{"formula": "cubic InLaF6", "sg": "Fm-3m", "xc": "vdW-DF3-opt1", "heat of formation [eV atom⁻¹]": -3.38}